Simulation summary

r²SCAN run on monoclinic Rb5OsO6 (space group C2/m) finished: depth of the other spin channel's band edge below the valence band maximum = 1.45 eV, energy separation between the spin-up and spin-down conduction band minima = 0.21 eV
r²SCAN run on tetragonal CeSF (space group P4/nmm) finished: depth of the other spin channel's band edge below the valence band maximum = 1.58 eV, energy separation between the spin-up and spin-down conduction band minima = 0.22 eV
r²SCAN run on monoclinic CaGdAl3O7 (space group P21) finished: depth of the other spin channel's band edge below the valence band maximum = 0.06 eV, energy separation between the spin-up and spin-down conduction band minima = 0.02 eV
r2SCAN+U run on monoclinic Li4MnHfO6 (space group C2) finished: depth of the other spin channel's band edge below the valence band maximum = 0.08 eV, energy separation between the spin-up and spin-down conduction band minima = 0.85 eV
r2SCAN+U run on rhombohedral Sr4NiRe2O12 (space group R-3m) finished: depth of the other spin channel's band edge below the valence band maximum = 0.08 eV, energy separation between the spin-up and spin-down conduction band minima = 0.03 eV
r2SCAN+U+rVV10 run on monoclinic CsMgTiBr6 (space group C2) finished: depth of the other spin channel's band edge below the valence band maximum = 1.13 eV, energy separation between the spin-up and spin-down conduction band minima = 0.67 eV
r2SCAN+U run on monoclinic NaCuAlF6 (space group C2/c) finished: depth of the other spin channel's band edge below the valence band maximum = 0.53 eV, energy separation between the spin-up and spin-down conduction band minima = 3.25 eV
r2SCAN+U+rVV10 run on triclinic MnVCl6 (space group P1) finished: depth of the other spin channel's band edge below the valence band maximum = 1.04 eV, energy separation between the spin-up and spin-down conduction band minima = 2.07 eV
r²SCAN run on trigonal Ra3Sc2AmO9 (space group P-3m1) finished: depth of the other spin channel's band edge below the valence band maximum = 0.31 eV, energy separation between the spin-up and spin-down conduction band minima = 1.53 eV
r2SCAN+rVV10 run on monoclinic GdYBr6 (space group C2) finished: depth of the other spin channel's band edge below the valence band maximum = 0.10 eV, energy separation between the spin-up and spin-down conduction band minima = 0.54 eV
r²SCAN run on monoclinic K2Na2Eu4Ta2O13 (space group C2/c) finished: depth of the other spin channel's band edge below the valence band maximum = 0.86 eV, energy separation between the spin-up and spin-down conduction band minima = 3.49 eV
r2SCAN+U run on trigonal CaNpTiO6 (space group P-31c) finished: depth of the other spin channel's band edge below the valence band maximum = 0.24 eV, energy separation between the spin-up and spin-down conduction band minima = 0.17 eV
r2SCAN+rVV10 run on triclinic NbP2Se6 (space group P1) finished: depth of the other spin channel's band edge below the valence band maximum = 0.72 eV, energy separation between the spin-up and spin-down conduction band minima = 0.16 eV
r2SCAN+rVV10 run on C28H22CuN4O6 (space group P-1) finished: depth of the other spin channel's band edge below the valence band maximum = 0.16 eV, energy separation between the spin-up and spin-down conduction band minima = 0.01 eV
r2SCAN+rVV10 run on triclinic C10H14Cu2N4O8 (space group P-1) finished: depth of the other spin channel's band edge below the valence band maximum = 0.12 eV, energy separation between the spin-up and spin-down conduction band minima = 0.09 eV
r2SCAN+U run on LiU2O6 (space group Pnn2) finished: depth of the other spin channel's band edge below the valence band maximum = 0.72 eV, energy separation between the spin-up and spin-down conduction band minima = 0.02 eV
r2SCAN+U+rVV10 run on K3VCl7 (space group Cm) finished: depth of the other spin channel's band edge below the valence band maximum = 0.17 eV, energy separation between the spin-up and spin-down conduction band minima = 0.87 eV
r2SCAN+U run on monoclinic CsRbPuBr6 (space group Cc) finished: depth of the other spin channel's band edge below the valence band maximum = 0.13 eV, energy separation between the spin-up and spin-down conduction band minima = 1.20 eV
r2SCAN+U run on trigonal TlPbPuBr6 (space group P-31c) finished: depth of the other spin channel's band edge below the valence band maximum = 0.39 eV, energy separation between the spin-up and spin-down conduction band minima = 1.65 eV
r2SCAN+U run on trigonal Rb3Li2VF8 (space group P-3m1) finished: depth of the other spin channel's band edge below the valence band maximum = 1.54 eV, energy separation between the spin-up and spin-down conduction band minima = 1.25 eV
r2SCAN+rVV10 run on monoclinic EuCl2·2H2O (space group C2/c) finished: depth of the other spin channel's band edge below the valence band maximum = 4.45 eV, energy separation between the spin-up and spin-down conduction band minima = 0.25 eV
r²SCAN run on EuAl2As2O7 (space group R32) finished: depth of the other spin channel's band edge below the valence band maximum = 3.87 eV, energy separation between the spin-up and spin-down conduction band minima = 0.06 eV
r2SCAN+U+rVV10 run on SnVBr4 (space group P2/m) finished: depth of the other spin channel's band edge below the valence band maximum = 0.56 eV, energy separation between the spin-up and spin-down conduction band minima = 0.05 eV
r2SCAN+U+rVV10 run on rhombohedral Fr3VBr6 (space group R-3c) finished: depth of the other spin channel's band edge below the valence band maximum = 0.32 eV, energy separation between the spin-up and spin-down conduction band minima = 1.24 eV
r2SCAN+U run on CsRbNpCl6 (space group P-31c) finished: depth of the other spin channel's band edge below the valence band maximum = 0.51 eV, energy separation between the spin-up and spin-down conduction band minima = 0.65 eV
r2SCAN+U run on monoclinic LiMn2F6 (space group C2) finished: depth of the other spin channel's band edge below the valence band maximum = 2.80 eV, energy separation between the spin-up and spin-down conduction band minima = 2.19 eV
r2SCAN+rVV10 run on BaEuI2F2 (space group P4mm) finished: depth of the other spin channel's band edge below the valence band maximum = 3.01 eV, energy separation between the spin-up and spin-down conduction band minima = 0.08 eV
r2SCAN+U run on monoclinic MgZn4Co6O16 (space group Cm) finished: depth of the other spin channel's band edge below the valence band maximum = 0.05 eV, energy separation between the spin-up and spin-down conduction band minima = 0.56 eV
r²SCAN run on tetragonal EuV2PoO8 (space group I-4m2) finished: depth of the other spin channel's band edge below the valence band maximum = 3.29 eV, energy separation between the spin-up and spin-down conduction band minima = 0.24 eV
r2SCAN+U run on monoclinic AgPuF5 (space group C2/c) finished: depth of the other spin channel's band edge below the valence band maximum = 0.06 eV, energy separation between the spin-up and spin-down conduction band minima = 1.08 eV
r2SCAN+rVV10 run on Tl3U2PuSe6 (space group C2/m) finished: depth of the other spin channel's band edge below the valence band maximum = 1.29 eV, energy separation between the spin-up and spin-down conduction band minima = 0.81 eV
r2SCAN+U+rVV10 run on Cr2XeF10 (space group P-1) finished: depth of the other spin channel's band edge below the valence band maximum = 0.01 eV, energy separation between the spin-up and spin-down conduction band minima = 0.77 eV